Simulation summary

compound & space group & case & theory & remark & result \\
\hline
AgSc$_3$Mg$_2$ & P4/mmm & neutral H at an interstitial site, cell size N$_{atoms}$ = 24 & OFR2 & - & density of electronic states g(E) within roughly 0.4 eV on either side of the Fermi level 0.939 states/eV per atom \\
Al$_6$Ni$_3$Co$_2$Ru & P2/m & In replacing Al (site 2 of 3), doped with 8.33% indium & HISS & doubtful & total spin magnetic moment of the cell 5.079 Bohr magnetons \\
LiNaTe & P4/nmm & - & WC & doubtful: it includes the strain energy of another functional's geometry & formation energy from the elements -1.0 eV/atom \\
HfGeSi$_2$O$_8$ & Cmm2 & N replacing O (next to 1 Ge, 1 Hf and 1 Si), on 1 of 16 sublattice sites & r2SCAN meta-GGA & - & total spin magnetic moment of the cell 1 Bohr magnetons; maximum site-projected spin moment 0.646 Bohr magnetons \\
ordered HgS$_{0.25}$Se$_{0.75}$ & Pmn2$_1$ & - & r2SCAN meta-GGA & - & calculated occupied-unoccupied gap 0.000 eV \\
La3RhNi2Sn3 & - & (10-10) film, about 13 Å thick (on the ordered crystal's own axes) & DFT (PBEsol) & - & density of electronic states g(E) within roughly 0.2 eV on either side of the Fermi level 0.580 states/eV per atom \\
HfIn$_2$MnO$_6$ & R3 & neutral antisite Hf on the Mn sublattice, pure-element reservoirs, 40-atom supercell & DFT (PBEsol) & - & defect formation enthalpy ΔH$_f$ -3.5 eV \\
GaZnZr$_4$ & P4/mcc & neutral antisite Zn on the Zr sublattice, cell size N$_{atoms}$ = 24 & r2SCAN meta-GGA & - & mean outward displacement of first-shell atoms from the defect site 0.002 Å; largest displacement of a host atom 0.056 Å \\
Li2MnZrSe4 & P2/m & neutral Mn-on-Li antisite (site 1 of 2), 32-atom cell & PBEsol+DMFT & not the ground state & maximum dynamically screened moment of a d shell in the paramagnetic state 4.508 Bohr magnetons; largest unscreened (instantaneous) d-shell local moment 4.551 Bohr magnetons \\
SnGeTe$_3$(010) & Ima2 & 12.6 Å thin film & DFT-LDA & - & surface formation energy 0.3 J m-2 \\
Be$_3$N$_2$ & - & film with its surfaces parallel to the (10$\bar{1}$0) planes, approx. thickness 7 Å, Mn instead of the outermost Be & r2SCAN meta-GGA & doubtful & E$_{vac}$ − E$_{CBM}$ 2.9 eV \\
CdBaOPo & P6$_3$mc & neutral native Ba interstitial, cell size N$_{atoms}$ = 32 & WC & - & calculated maximum gap around the Fermi energy 0.668 eV; calculated occupied-unoccupied gap 0.000 eV \\
Ga2AlP2Sb & Imm2 & - & r2SCAN meta-GGA & - & average volume per atom 23 A^3/atom \\
Au$_2$Pd$_8$Te(110) & C2/m & 7.8 Å thin film & r2SCAN meta-GGA & - & WF 4.8 eV \\
Bi$_2$Ba$_5$P & P$\bar{1}$ & neutral Ba vacancy (13-fold site), pure-element reservoirs, 32-atom supercell & HSE06 hybrid DFT & doubtful: it includes the strain energy of another functional's geometry & defect formation enthalpy ΔH$_f$ 0.4 eV \\
AuPt(100) & Cmmm & 9.7 Å thin film & HSE06 hybrid DFT & doubtful & density of electronic states g(E) within roughly 0.2 eV on either side of the Fermi level 0.415 states/eV per atom \\